| formula | space group | system | functional | result |
|---|---|---|---|---|
| HfSiO4 | I41/amd, no. 141 | Al_Si center | hybrid DFT (HSE06) | transition level above valence band (+1/0) 0.19 eV; transition level below conduction band (+1/0) 7.05 eV; transition level above valence band (0/-1) 0.64 eV; transition level below conduction band (0/-1) 6.60 eV |
| HgTe0.743S0.257 | F-43m | random alloy | r²SCAN+rVV10 | mixing energy 14.6 meV/atom; interaction parameter 0.153 eV per shared site; density 7.86 g/cm³; volume above Vegard's law -0.4 % |
| Ni8Ir | I4/mmm, no. 139 | (301) face, Ni8Ir-terminated, with Ni8Ir beneath | DFT (r2SCAN) | tensile surface stress averaged over directions 2.5 N/m |
| Ag2Cu(NO3)4 | P-1, no. 2 | (100) face, terminated by 2 O (out of NO3), with NO, half a plane of O and N beneath, from the bulk band edges | DFT (r2SCAN) | electron affinity 5.67 eV |